First-principles data

rock-salt TaC (space group Fm-3m)
functional: DFT-PBEsol
bulk modulus: 346 GPa
measured: bulk modulus 283 GPa (rock salt, single crystal, from measured single-crystal elastic constants)